Computed values

Calculations on a freestanding rutile-type TiO2 (P42/mnm) nanosheet with (100) faces and a thickness of 6 cation layers (2×2 cell, with 3 HF taken up on each face per 54 Å² cell) with r2SCAN+rVV10 (remark: not checked against measurements; sensitive to the arrangement of H) yield a magnitude of the difference between its faces' vacuum levels of 0.01 eV and a change in ionisation energy from the bare film (from the bulk band edge, mean of both faces) of -0.05 eV.

With rev-vdW-DF2, we obtain for an ordered monolayer of the phosphonic acid C10H6F17O3P (R-PO(OH)2 → RPO3* + H2, R = 1H,1H,2H,2H-perfluorodecyl) on pristine Ru(0001) (2.27 molecules per nm², 1 per cell) (remark: this kind of calculation missed its lab check; such changes were mostly too negative) a change in work function on coating of 0.23 eV.

With HSE06-D3//r2SCAN+rVV10, we obtain for COS adsorbed on hydroxylated monoclinic HfO2(-111) with 2.3 × 10¹⁴ terminal and 2.3 × 10¹⁴ bridging OH per cm² (coverage 0.76 per nm², reacted: CHSO2 (with OH from the surface, on Hf)) (remark: not checked against measurements; other products may be lower) a reactive adsorption energy from the gas (negative if exothermic) of -1.01 eV.

With ωB97M-V//ωB97X-D3(BJ), we obtain for SiCl4 + Al(CH3)3 → SiCl3CH3 + Al(CH3)2Cl (gas-phase ligand exchange) (remark: not checked against measurements) a reaction enthalpy at 298 K of -104.1 kJ/mol, a Gibbs energy of reaction at 100 °C and 1 bar of -109.6 kJ/mol, a Gibbs energy of reaction at 200 °C and 1 bar of -111.4 kJ/mol, a Gibbs energy of reaction at 300 °C and 1 bar of -113.1 kJ/mol and a Gibbs energy of reaction at 400 °C and 1 bar of -114.9 kJ/mol.